{"compound": "orthorhombic molybdenum digermanide", "system": "W_Mo center, 25% W", "method": "rSCAN", "average DOS within approximately ±0.4 eV of the Fermi level [states/eV per atom]": 0.121}
{"compound": "TiHfW2O8", "space_group": "Cmm2", "method": "r2SCAN", "average DOS within approximately ±0.4 eV of the Fermi level [states/eV per atom]": 0.314, "excess enthalpy over a mechanical mixture of P-421m WTiO4 and P-421m WHfO4 [meV per atom]": 4.985}